the reaction Ru(cod)* + O* → Ru(cyclo[CCH2CH2CHCHCH2CH2CH])* + OH* on Ru(0001), cod: 1,5-cyclooctadiene
functional: optB88-vdW//rev-vdW-DF2
remark: the same calculation in rev-vdW-DF2 missed its lab check
activation barrier from reactants adsorbed at infinite separation: 1.24 eV

MoCl₅* + Al* → MoCl₄* + AlCl* on Mo(110)
functional: RPBE//rev-vdW-DF2
remark: close to its periodic image, so may depend on the cell's size; only an estimate, as no saddle converged; further bonds break past the saddle
activation barrier from reactants adsorbed at infinite separation: 0.47 eV